Calculated properties

Compound & Space group & Functional & Elastic-constant Debye temperature T$_D$ [K] & experimental value \\
\hline
rhombohedral B2 Ca1 O6 Zr1 & R$\bar{3}$c & GGA-PBEsol & 522.4 & - \\
tetragonal Hf3 Zn1 & P4/mmm & HSE & 274.9 & - \\
tetragonal Br2 Cl1 In2 K1 & I4/mmm & HSE & 134.2 & - \\
Al8As7Sb & P-4m2 & GGA-PBEsol & 365.3 & - \\
monoclinic Bi1 Pb1 Sb1 Zn1 & Cc & PET-MAD-S 1.6 (machine-learned potential) & 158.2 & - \\
triclinic As2 Be1 Mg1 P2 Pb2 & P1 & SG4 & 243.4 & - \\
KIrSe2 & P-3m1 & optB88-vdW & 246.2 & - \\
GeTe & P63/mmc & GGA-PBEsol & 230.1 & GeTe (R3m): Debye temperature 166 K (calorimetric, low-temperature limit) \\